Calculated properties

[RPBE] a single Ru adatom on Cu(100) with a quarter monolayer of Cl (remark: the same calculation in r2SCAN+rVV10 missed its lab check on metal adatoms; the added element's arrangement is assumed): E_ads (vs. isolated atom, negative = bound) = -3.720 eV